{"formula": "Ti4Mn5Al", "sg": "P4/mmm", "xc": "r2SCAN meta-GGA", "intraband plasma frequency [eV]": 3.95, "Fermi velocity vF (rms) [×10⁵ m/s]": 3.18, "electrical resistivity times electron MFP [×10⁻¹⁶ Ω m²]": 11.0, "minimum plasma energy ħω_p [eV]": 2.10, "maximum plasma frequency [eV]": 4.60, "figure of merit ρλ along the optimal transport axis [×10⁻¹⁶ Ω m²]": 8.23}
{"formula": "Y2ZnSi2", "sg": "No. 127", "xc": "r2SCAN meta-GGA", "intraband plasma frequency [eV]": 2.72, "Fermi velocity vF (rms) [×10⁵ m/s]": 4.55, "electrical resistivity times electron MFP [×10⁻¹⁶ Ω m²]": 34.0, "minimum plasma energy ħω_p [eV]": 2.38, "maximum plasma frequency [eV]": 2.88, "figure of merit ρλ along the optimal transport axis [×10⁻¹⁶ Ω m²]": 33.9}